DFT results

hexagonal strontium platinum antimonide (SrPtSb) (P6̄m2), at the lattice parameters of BaPtSb | WC (remark: doubtful: the k-mesh, or the interpolation on it, may be too coarse) | mean density of states in a window of roughly ±0.2 eV centred on E_F: 0.535 states/eV per atom | average Fermi velocity: 5.559 10⁵ m/s
Be (P63/mmc), -0.8% biaxial strain in the (0001) plane | GGA-PBEsol | mean density of states in a window of roughly ±0.2 eV centred on E_F: 0.056 states/eV per atom | strain energy E_s: 1.180 meV per atom | mean in-plane stress (negative in compression): -2.951 GPa
hexagonal Ti₄TeO₃ (P6̄m2) | GGA-PBE | mean density of states in a window of roughly ±0.2 eV centred on E_F: 0.914 states/eV per atom
rhombohedral AuGaSTe (R3m) | revTPSS | mean density of states in a window of roughly ±0.2 eV centred on E_F: 0.123 states/eV per atom
cubic intermetallic LaLi₂In (Fm3̄m), P = 2 GPa | GGA-PBE | mean density of states in a window of roughly ±0.2 eV centred on E_F: 0.278 states/eV per atom | average Fermi velocity: 3.753 10⁵ m/s
rhombohedral In₂NSe (R3̄m) | PW91 | mean density of states in a window of roughly ±0.2 eV centred on E_F: 0.256 states/eV per atom | average Fermi velocity: 9.218 10⁵ m/s
orthorhombic tin silicide (SnSi₂) (Imma), [100], [001] shear strain component = +3% | WC | mean density of states in a window of roughly ±0.2 eV centred on E_F: 0.143 states/eV per atom
cubic ordered MnHg₀.₅Cd₀.₅ (Fm3̄m), ε_[111] = +1.2%, uniaxial | GGA-PBE | mean density of states in a window of roughly ±0.2 eV centred on E_F: 0.578 states/eV per atom | average Fermi velocity: 4.124 10⁵ m/s | largest single-site spin moment (m_max): 3.779 μB | strain energy E_s: 1.077 meV per atom | uniaxial stress σ (positive in tension): 1.693 GPa
orthorhombic Sn₂CGe (Pmm2), P = 4.5 GPa | LDA+SOC | mean density of states in a window of roughly ±0.2 eV centred on E_F: 0.277 states/eV per atom | average Fermi velocity: 7.963 10⁵ m/s
cubic lead titanium tantalum oxide (Pb₂TiTaO₆) (Fm3̄m), P = 4 GPa | GGA-PBE | mean density of states in a window of roughly ±0.2 eV centred on E_F: 0.280 states/eV per atom
hexagonal intermetallic LaPt₅ (P6/mmm) | LAK | mean density of states in a window of roughly ±0.2 eV centred on E_F: 0.664 states/eV per atom
tetragonal yttrium tantalum copper silicide (YTaCu₂Si₄) (P4mm) | optB88-vdW | mean density of states in a window of roughly ±0.2 eV centred on E_F: 0.287 states/eV per atom